{"formula": "orthorhombic SrCoN", "sg": "Pbcm", "xc": "PBEsol", "G [GPa]": 37, "E-modulus [GPa]": 93}
{"formula": "SrFe4V2O12", "sg": "R3m", "xc": "r2SCAN+U", "G [GPa]": 45, "E-modulus [GPa]": 123}
{"formula": "FeV(BO3)2", "sg": "P2/c", "xc": "r2SCAN+U", "G [GPa]": 101, "E-modulus [GPa]": 258}
{"formula": "tetragonal ScZrTiFe6", "sg": "I-4m2", "xc": "r2SCAN", "G [GPa]": 83, "E-modulus [GPa]": 206}
{"formula": "hexagonal MgWB4", "sg": "P6/mmm", "xc": "r2SCAN", "G [GPa]": 198, "E-modulus [GPa]": 457}
{"formula": "hexagonal TiTaMn2Ge2", "sg": "P-62m", "xc": "r2SCAN", "G [GPa]": 85, "E-modulus [GPa]": 212}
{"formula": "La3MnN5", "sg": "I4/mcm", "xc": "r2SCAN", "G [GPa]": 67, "E-modulus [GPa]": 174}
{"formula": "triclinic Fe5O8", "sg": "P-1", "xc": "r2SCAN+U", "G [GPa]": 80, "E-modulus [GPa]": 210}